First-principles data

Task: estimate the PBEsol+SOC result for TiCo2Pt (P4/mmm) (-0.75% biaxial strain in the (001) plane).
Answer: net magnetization 0.4 μB/atom

Q: What does SCAN give for monoclinic FeB2O4 (C2/c) (remark: not the ground state)?
A: The net magnetization is 0.6 μB/atom.

Q: What does SCAN give for MnZn2CoSe4 (P-42m) (-0.75% uniaxial strain along [001])?
A: The net magnetization is 1.0 μB/atom.

Task: estimate the r2SCAN+rVV10 result for rhombohedral HgCrF6 (R-3).
Answer: net magnetization 0.2 μB/atom

Q: What does HSE06 hybrid DFT give for monoclinic CoPt2Ni (P2/m) (-1.2% biaxial strain in the (001) plane)?
A: The net magnetization is 0.9 μB/atom.

Task: estimate the HSE06 hybrid DFT result for orthorhombic HfZr2Co3Ni3Ga3 (Imm2).
Answer: net magnetization 0.5 μB/atom

Q: What does HSE06 hybrid DFT give for orthorhombic Co4AlInGaGe (Pmm2)?
A: The net magnetization is 0.5 μB/atom.

Q: What does DFT-LDA give for La2GaFeO6 (R-3) (remark: not the ground state)?
A: The net magnetization is 0.5 μB/atom.